Task: estimate the rev-vdW-DF2 result for the Pt_2 cluster supported on bare rutile TiO2(110) (best structure from the search, no reaction with the substrate) (remark: the same calculation in r2SCAN+rVV10 missed its lab check; the program warned about an electronic state; depends on the slab's thickness).
Answer: per-atom atomization energy of the supported cluster, to free atoms and the bare surface 3.18 eV

Task: estimate the DFT (PBEsol) result for Pt_3 on single-layer MoSe2 (best structure from the search, no reaction with the substrate) (remark: the same calculation in r2SCAN+rVV10 missed its lab check; the program warned about an electronic state).
Answer: per-atom atomization energy of the supported cluster, to free atoms and the bare surface 3.92 eV

Q: What does rev-vdW-DF2 give for a 6-atom Sn cluster on α-cristobalite SiO2(101) with 2.4 OSiMe3 and 2.4 OH per nm² (lowest form found, unreacted with the surface) (remark: the same calculation in r2SCAN+rVV10 missed its lab check; may include a change of the surface itself; the program warned about an electronic state)?
A: The per-atom atomization energy of the supported cluster, to free atoms and the bare surface is 2.73 eV.

Q: What does HSE06+D3(BJ)//r2SCAN+rVV10 give for cluster of 2 Fe atoms on freestanding single-layer MoS2 with one S vacancy per 16 top-layer S sites (best structure from the search, no reaction with the substrate) (remark: the same calculation in r2SCAN+rVV10 missed its lab check; its magnetic state differs between methods)?
A: The per-atom atomization energy of the supported cluster, to free atoms and the bare surface is 2.66 eV.